Calculated properties

| formula | space group | system | method | remark | result |
|---|---|---|---|---|---|
| FeCo3 | No. 225 | single arsenic impurity atom | r²SCAN | it replaces Co | solution energy E_sol at solute saturation 0.37 eV; relaxation volume ΔV_rel 2.8 Å³ per solute atom |
| tungstenite (tungsten disulfide) | No. 194 | zinc replacing tungsten (Zn_W) | r²SCAN+rVV10 with HSE06 band edges | further charges may be stable | zero-phonon line for hole capture in charge state -2 1.06 eV; relaxation energy E_rel (hole capture, initial charge -2) 0.05 eV; photoluminescence peak energy for radiative recombination of a valence-band hole with the defect in charge state -2 1.01 eV; PL FWHM (300 K, hole capture, initial charge -2) 0.12 eV |
| aluminum nitride | - | scandium–vacancy complex (Sc_Al–V_Al) | HSE06 | Sc_Al–v_Al can rearrange into a lower defect; v_Al can rearrange into a lower defect | binding energy (Sc_Al[0] + V_Al[1+] ⇌ (Sc_Al-V_Al)[1+], energy released on pairing) -0.04 eV; binding energy (Sc_Al[0] + V_Al[0] ⇌ (Sc_Al-V_Al)[0], energy released on pairing) 0.05 eV; binding energy (Sc_Al[0] + V_Al[1-] ⇌ (Sc_Al-V_Al)[1-], energy released on pairing) 0.29 eV; binding energy (Sc_Al[0] + V_Al[2-] ⇌ (Sc_Al-V_Al)[2-], energy released on pairing) 0.25 eV; binding energy (Sc_Al[0] + V_Al[3-] ⇌ (Sc_Al-V_Al)[3-], energy released on pairing) 0.33 eV |
| VP2O7 | No. 43 | (0 1 0) surface, top layer O, then P | r²SCAN+U | - | magnetization integrated within the sphere around each topmost V atom 0.71 μ_B |